MoRh4 (I4/mmm); HSE06; mean atomic volume 14 Å³ per atom
Sc5In4Ge (P4/mmm); r²SCAN; mean atomic volume 22 Å³ per atom
SrRu2GeAs (Fmm2), Fmm2 order; r²SCAN; mean atomic volume 19 Å³ per atom
Hg2ZnSeTe2 (P3m1); r²SCAN; mean atomic volume 31 Å³ per atom
AgZnIn2 (R-3m); PET-MAD-S 1.6 (machine-learned potential); mean atomic volume 21 Å³ per atom
CuPdAgIn (Pmm2); SevenNet-0 (machine-learned potential); mean atomic volume 17 Å³ per atom
ZrAuAl (Imma); AM05; mean atomic volume 18 Å³ per atom
PbNbNO2 (P4/mmm); LDA; mean atomic volume 13 Å³ per atom
CoCu3 (Cmmm); PBEsol; mean atomic volume 11 Å³ per atom
PuOs2Sn2 (I4/mmm); r²SCAN; mean atomic volume 22 Å³ per atom
Ag2CdGeSe3Te (Cm), -1% uniaxial strain along [100]; r²SCAN; mean atomic volume 28 Å³ per atom
Co5Cu (P2/m), +3% biaxial strain in the (010) plane; PET-OMat-S (machine-learned potential); mean atomic volume 11 Å³ per atom